Y2N (yttrium nitride) (R-3m) | vdW-DF-cx | enthalpy of formation: -1.23 eV per atom
CdCu2SiTe2Se2 (Fmm2) | AMSET without the carriers' screening of phonons (r²SCAN's bands fitted to HSE06's, with spin-orbit coupling) | S (AMSET, ne = 10¹⁹ cm⁻³, T = 600 K): -240 uV/K | intrinsic electron–polar-phonon scattering rate at 600 K: 42.8 per ps
Na2CdS2 (sodium cadmium sulfide) (Ibam), (321) facet | r²SCAN+rVV10 | surface formation energy: 0.51 J/m²
MoMn3B4 (molybdenum manganese boride) (Pm) | r²SCAN | shear modulus: 183 GPa | E: 438 GPa
KTi4Se8 (potassium titanium selenide) (R-3m) | Meep, on r²SCAN+rVV10 | wire-grid polarizer extinction ratio at 365 nm: 13.0 dB | WGP transmittance at 365 nm: 76 %
barium yttrium tantalate (I4/m) | HSE | cell volume per atom: 15.0 Å3/atom
Mn2B3 (manganese boride) (Cmcm) | r²SCAN | B0: 171 GPa
weberite-type TaY3O7 (C222_1) | r²SCAN+rVV10 | enthalpy of formation: -3.77 eV per atom
CaGa4O7 (calcium gallium oxide) (C2/c) | r²SCAN | enthalpy of formation: -2.31 eV per atom
Ba3AlP3 (Cmce), temperature: 600, bands: hse06, carriers: holes, doping: 19 | AMSET without the carriers' screening of phonons (r²SCAN's bands fitted to HSE06's, with spin-orbit coupling) | AMSET hole drift mobility at T = 600 K: 3 cm²/(V s) | AMSET hole mobility along the second-best axis at 600 K: 4 cm²/(V s) | Fröhlich scattering fraction for holes in the impurity-free crystal at 600 K: 97 % | hole POP scattering rate at 600 K (undoped crystal): 364.8 per ps | hole mobility at p = 10¹⁹ cm⁻³ and 600 K (AMSET): 3 cm²/(V s) | electrical conductivity σ computed with AMSET for 10¹⁹ cm⁻³ hole doping at 600 K: 5 S/cm
InSbSe (P2_1/m) | HSE | calculated direct gap Eg^dir: 1.39 eV | calculated E_gap with SO coupling: 1.08 eV
Ca3Bi2Ge3O12 (Ia-3d) | r²SCAN | enthalpy of formation: -2.20 eV per atom
RbHg3Br7 (rubidium mercury bromide) (C2/m) | r²SCAN+rVV10 | B0: 14 GPa
BiCoTeO6 (P-31c) | r²SCAN+U | enthalpy of formation: -1.31 eV per atom
CuAl2-type NiTa2 (I4/mcm), spin-orbit: if heavy | the Boltzmann equation for a metal (on r²SCAN's electron-phonon coupling, with PBEsol's spin-orbit correction) | phonon-limited electrical resistivity at 300 K: 47.33 uOhm cm | minimum over directions of the phonon-limited resistivity ρ at 300 K (r2SCAN, with SOC correction if any): 33.32 uOhm cm | resistivity anisotropy ρ_max/ρ_min (r2SCAN, with any spin-orbit correction): 1.80 | electron λ_mfp (300 K, r2SCAN, any SOC correction applied): 2.8 nm | electron transport relaxation time τtr at 300 K (Drude model, r2SCAN, incl. any SOC correction): 7.5 fs | ρ(300 K) for 8 nm × 8 nm wire (r2SCAN, SOC-corrected where applicable): 40.3 uOhm cm
Sr2PtCu (R3m) | Ziman's formula (on r²SCAN's electron-phonon coupling, with PBEsol's spin-orbit correction) | temperature coefficient of the phonon-limited resistivity at 300 K (r2SCAN, with any spin-orbit correction): 0.346 % per K